Q: What does DFT-r2SCAN give for the (110) pyrochlore Ru<sub>2</sub>Y<sub>2</sub>O<sub>7</sub> surface (terminated by a half layer of YRu, with 2 O beneath)?
A: The shift of the outer Ru atoms toward the vacuum, relative to the slab midplane is -0.34 Å and the shift of the outer Y atoms toward the vacuum, relative to the slab midplane is -0.20 Å.